Ru(0001) precovered with 1/4 ML O in hcp hollow sites (2×2) after adsorption of 15.9 Cl atoms per nm², 1.01 nm² slab cell / r2SCAN+rVV10 (remark: a rebuilt layer, which a real surface needn't reach; from a provisional projection) / mean ICOHP per Cl-Ru bond, added Cl with 1 Ru neighbors -3.89 eV / mean ICOBI per Cl–Ru bond, added Cl with 1 Ru neighbors 0.73